Computed values

At the r2SCAN level, a neutral Ag vacancy (site 1 of 7) in AuAg14Bi in Amm2 (32-atom cell) shows a density of states within about 0.4 eV of the Fermi level of 0.289 states/eV per atom.

According to AM05+SOC, MgLaRhGe2 in I-4m2 has a density of states within about 0.4 eV of the Fermi level of 0.537 states/eV per atom.

According to r²SCAN+D3(BJ)-ATM, monoclinic NbTi₃O₈ in No. 12 has a density of states within about 0.4 eV of the Fermi level of 0.485 states/eV per atom.

According to r2SCAN, BaNi2Si in P63/mmc has a density of states within about 0.4 eV of the Fermi level of 0.648 states/eV per atom.

According to vdW-DF, Co3CuAl in P2/m has a density of states within about 0.4 eV of the Fermi level of 1.082 states/eV per atom, a spin polarisation near the Fermi level of -49.09 % and a largest spin moment on one atom of 1.540 μB.

At the r2SCAN level, neutral V_Cs in cubic Cs₂TaBr₆ in No. 225 (calculated in a cell of 36 atoms) shows a density of states within about 0.4 eV of the Fermi level of 0.809 states/eV per atom.

At the LDA level, tetragonal Au₄InSnSb₂ in No. 139 shows a density of states within about 0.4 eV of the Fermi level of 0.474 states/eV per atom.

At the r2SCAN level, neutral V_Zr (next to 5 Ge, 6 Pd and 4 Zr) in monoclinic ZrPdGe in No. 11 (calculated in a cell of 36 atoms) (remark: doubtful: the average over energy may be far from the value at the Fermi level itself, and can even change the other way) shows a density of states within about 0.4 eV of the Fermi level of 0.347 states/eV per atom.

According to r2SCAN, a neutral C vacancy in Zr4ZnC2Bi in P-6m2 (32-atom cell) has a density of states within about 0.4 eV of the Fermi level of 0.541 states/eV per atom.

At the r²SCAN+D3(BJ) level, Cl_S (site 1 of 3) in monoclinic TaMoS₃Se in No. 8 (substitution level 1/18) shows a density of states within about 0.4 eV of the Fermi level of 0.428 states/eV per atom.

According to LDA, monoclinic ordered TiPtS₁.₅Se₂.₅ in No. 6 has a density of states within about 0.4 eV of the Fermi level of 0.267 states/eV per atom.

According to HSE06+D3(BJ), Zr4Pt8S12AsSe11 in P3m1 has a density of states within about 0.4 eV of the Fermi level of 0.079 states/eV per atom.

At the PBEsol level, neutral Cu_Hf in cubic HfCu₄Al in No. 216 (calculated in a cell of 48 atoms) shows a density of states within about 0.4 eV of the Fermi level of 0.355 states/eV per atom.

At the HISS level, neutral V_Al (site 1 of 3) in rhombohedral Ca₂YAl₉ in No. 166 (calculated in a cell of 48 atoms) shows a density of states within about 0.4 eV of the Fermi level of 0.344 states/eV per atom.

According to r2SCAN, Cu substituting for Ni (next to 8 Ni and 4 V) in V4Ni5 in I4/mmm (1 in 15) has a density of states within about 0.4 eV of the Fermi level of 1.104 states/eV per atom.

According to r²SCAN+D3(BJ)+SOC, Bi_Sn (site 3 of 3) in monoclinic AuCu₇Sn₈ in No. 10 (substitution level 1/16) has a density of states within about 0.4 eV of the Fermi level of 0.325 states/eV per atom.

According to r2SCAN, V substituting for Hf in Al4Hf2NbC6 in R-3m (1 in 8) has a density of states within about 0.4 eV of the Fermi level of 0.184 states/eV per atom.

According to HISS, rhombohedral MnNi₂Al₄ in No. 166 has a density of states within about 0.4 eV of the Fermi level of 0.198 states/eV per atom, a spin polarisation near the Fermi level of 30.49 % and a largest spin moment on one atom of 3.984 μB.

At the LDA level, neutral V_S in trigonal La₃N₂S in No. 164 (calculated in a cell of 24 atoms) shows a density of states within about 0.4 eV of the Fermi level of 0.349 states/eV per atom.

At the HSE06 level, neutral V_Y (site 1 of 2) in tetragonal Y₃Pd₁₂Ag in No. 123 (calculated in a cell of 32 atoms) shows a density of states within about 0.4 eV of the Fermi level of 0.511 states/eV per atom.

At the HSE06 level, monoclinic Hf₂TiGe₂ in No. 12 shows a density of states within about 0.4 eV of the Fermi level of 0.447 states/eV per atom.

At the HISS level, neutral Zn_Ag in rhombohedral Au₄AgZn₂Al in No. 166 (calculated in a cell of 32 atoms) shows a density of states within about 0.4 eV of the Fermi level of 0.211 states/eV per atom.

According to PBEsol, neutral V_Pd in orthorhombic Pd₄Cu₅ in No. 71 (calculated in a cell of 27 atoms) has a density of states within about 0.4 eV of the Fermi level of 0.615 states/eV per atom.

At the BEEF-vdW level, cubic Zr₄O in No. 221 shows a density of states within about 0.4 eV of the Fermi level of 0.859 states/eV per atom.

At the PBEsol level, Bi_Sn (site 2 of 3) in hexagonal CaNb₆Sn₆ in No. 191 (substitution level 1/18) shows a density of states within about 0.4 eV of the Fermi level of 0.517 states/eV per atom.

According to PBEsol, Sn_Sb in trigonal Sr₃Pd₄Bi₂Sb₂ in No. 164 (doped with 16.7% tin) has a density of states within about 0.4 eV of the Fermi level of 0.410 states/eV per atom.

At the PBEsol level, Be2Hf in P6/mmm shows a density of states within about 0.4 eV of the Fermi level of 0.578 states/eV per atom.

At the PBEsol level, a neutral Ti-on-Ga antisite (site 1 of 2) in TiGa6 in P63/mmc (28-atom cell) (remark: doubtful: the average over energy may be far from the value at the Fermi level itself, and can even change the other way) shows a density of states within about 0.4 eV of the Fermi level of 0.426 states/eV per atom.

According to LDA, SrPt4In in F-43m has a density of states within about 0.4 eV of the Fermi level of 0.394 states/eV per atom.

According to HSEsol, orthorhombic Sc₆Zn₅Sn in No. 65 has a density of states within about 0.4 eV of the Fermi level of 0.495 states/eV per atom.

According to r²SCAN+SOC, tetragonal YRh₂Sn in No. 139 has a density of states within about 0.4 eV of the Fermi level of 0.432 states/eV per atom.

According to PBEsol, Pd_Cu (5-fold site) in orthorhombic LaCu₂SnSb in No. 67 (substitution level 1/12) has a density of states within about 0.4 eV of the Fermi level of 0.247 states/eV per atom.